We ran r2SCAN+rVV10 on an O atom (in CH5O3Si; bonded to O and Si) of the adsorbed product of the step O-SiH2Me* + O3 → O-SiHMe(OOOH)* (earlier: SiH3Me binds at O-H and loses H as H2) on hydroxylated α-cristobalite SiO2(101) (single silanols, 4.9 OH/nm²) (coverage = 0.61/nm2) (remark: the product may have lower forms) and found that its bond length O-O is 1.46 Å, its bond length O-Si is 1.67 Å and its height above the adsorbate-free surface's top heavy atom is 2.1 Å.